- Si(110), with one H on each top Si atom, then modified (added H: 4.8 per nm²), recoil ejection of H from the surface, kick along the outward normal to the H atom, which has 1 H-Si bond to the surface and is outermost, 1.25 nm² cell at 0 K: r²SCAN (remark: this method missed its lab check on differences between elements' cohesive energies) frozen-geometry removal energy E$_{rem}$ of neutral H 3.81 eV
- slab of Si$_{0.5}$Ge$_{0.5}$(100)-(2×1) with one H at each end of every surface dimer, recoil ejection of GeH from the surface, kick 50° from the outward normal at a random open azimuth to the group GeH as a whole, which has 2 Ge-Ge and 1 Ge-Si bonds to the surface and whose Ge lies 1.45 Å below the highest atom, 1.22 nm² cell at 0 K: RPBE on r2SCAN geometries (remark: not checked against measurements) unrelaxed binding energy of GeH (cost of removal as a neutral unit, all atoms fixed) 5.15 eV